{"compound": "4H-CSi", "space_group": "P63mc", "system": "C vacancy complexed with F incorporated on the C sublattice (VC–FC), hexagonal and quasi-cubic C sites, net spin 0 μB at charge +1 and 1 μB at charge 0, metastable configuration at charge 0", "method": "HISS", "remark": "it has rearranged away from the named sites; such values missed their lab check", "lattice relaxation energy in charge state +1, starting from the relaxed structure of charge state 0 [eV]": 0.55, "HR factor, q = +1, starting at the q = 0 geometry": 11, "effective vibrational energy ħΩ of the charge +1 state along the +1/0 configuration coordinate [meV]": 46, "lattice relaxation energy in charge state 0, starting from the relaxed structure of charge state +1 [eV]": 0.51, "HR factor, q = 0, starting at the q = +1 geometry": 9.6, "effective vibrational energy ħΩ of the charge 0 state along the +1/0 configuration coordinate [meV]": 48}
{"compound": "amorphous HfO2 with a surface OH density of 6.7 nm⁻²", "system": "surface O atom (bonded to H and Hf, and to Hf of the adsorbate; donating an H bond to O; 0.9 Å below the adsorbate-free surface's top heavy atom) beside the adsorbed product of the step O-H* + O-Hf(NEtMe)3* → (O)2Hf(NEtMe)2* + HNEtMe (earlier: Hf(NEtMe)4 binds at O-H and loses NEtMe as HNEtMe), 0.84 nm⁻² coverage", "method": "HSE06 ΔSCF on r2SCAN+rVV10 geometries", "remark": "its lab check passed, but had no case like this; one small patch, and a learned potential made the glass; the product may have lower forms", "binding energy E_b of the oxygen 1s level with respect to the vacuum level of the surface without adsorbates (calibrated to one measured line) [eV]": 536.26, "ΔBE(O 1s) vs. the substrate peak [eV]": 1.91}
{"compound": "adsorbate-free GaAs(110)", "system": "reaction H2O → OH* + H* (dissociative adsorption), 1.35 nm² surface cell", "method": "RPBE//r2SCAN+rVV10", "remark": "not checked against measurements", "adsorption energy of the reactant before it reacts (negative values mean binding) [eV]": -0.42, "energy change on going from the separated reactants to the product [eV]": 0.47, "E_rxn at the most stable site found (product vs. separated reactants) [eV]": 0.00}
{"compound": "reaction CH* → C* + H* on Si-terminated tetragonal WSi2(112) precovered with 4.8 Cl per nm²", "system": "surface cell area 1.24 nm²", "method": "harmonic transition-state theory on rev-vdW-DF2", "remark": "this method missed its lab check on clean surfaces' barriers; the surface itself rearranges", "log10 of the rate constant of the forward reaction in s⁻¹ at 200 °C": -4.8, "log10 of the rate constant of the forward reaction in s⁻¹ at 300 °C": -1.6, "log10 of the rate constant of the forward reaction in s⁻¹ at 400 °C": 0.7, "log₁₀(k_−1/s⁻¹), reverse step, per site with θ = 1 for each reacting adsorbate, T = 300 °C": 8.0}